formula  symmetry  system  functional  mean atomic volume [Å³/atom]
Ge2BiAsSe2  Cm  superlattice with a 1 + 1 repeat  r2SCAN+D3(BJ)  27
In2NiAg  P-6m2  -  WC  18